1. Al4ZnAs4S (R3m, rhombohedral), -3.6% biaxial strain in (0001), no Poisson relaxation: DFT-LDA hole conductivity effective mass (directional harmonic mean) 0.311 m0
2. Mg2HgSe2Te (Cm): r2SCAN meta-GGA calculated E_gap 1.49 eV
3. lead iron niobium oxide Pb3FeNb2O9 (P-3m1, trigonal): PET-OMat-S (machine-learned potential) minimum optical phonon frequency ω_min at the Γ point (imaginary modes negative) -100.6 cm-1
4. Gd2S3-type Y2O3: TPSS (remark: doubtful: it includes the strain energy of another functional's geometry) structural energy difference relative to the Ia-3 form 89.63 meV per atom
5. SnMg3SeTe3 (R3m, rhombohedral): HSE06 hybrid DFT calculated E_gap 0.65 eV
6. B2 CoFe (Pm-3m): DFT (PBEsol) net spin moment 2.24 μ_B/atom; vs experimental value: saturation moment per atom 2.5 μB (ordered CsCl type, 298 K, atomically ordered, approximate value)
7. rubidium nickel oxide Rb3NiO2 (P42/mnm, tetragonal), without spin polarization: PBEsol+U density of electronic states g(E) within roughly 0.4 eV on either side of the Fermi level 0.493 states/eV per atom
8. GeSiO3 (Pm-3m, cubic): r2SCAN meta-GGA mean atomic volume 9.2 Å³/atom
9. Ti2MnNi2CoAl2 (P-4m2): PET-OMat-S (machine-learned potential) B0 172 GPa
10. Sn13C (I-4m2), at 1 GPa: DFT (PBEsol) density of electronic states g(E) within roughly 0.4 eV on either side of the Fermi level 0.213 states/eV per atom
11. Ta2Ir5RuGe4 (I4/mmm): LDA (VWN) density of electronic states g(E) within roughly 0.4 eV on either side of the Fermi level 0.449 states/eV per atom
12. C12H18Cd2Cl4N6S2 (P-1): HSE06+D3(BJ) formation energy from the elements -0.27 eV/atom
13. potassium nickel gallium fluoride KNiGaF6 (P312, trigonal), parallel spins: LDA (VWN) maximum site-projected spin moment 1.663 μ_B
14. Zn4SeTe2S (Cm, monoclinic), uniaxially strained by +0.8% along [001]: DSH calculated E_gap 2.09 eV
15. Al3PAs2 (P-3m1): PET-OMAD-S (machine-learned potential) mean atomic volume 17.3 Å³/atom
16. CdCu6In (P-6m2): PET-OMat-S (machine-learned potential) mean atomic volume 14.1 Å³/atom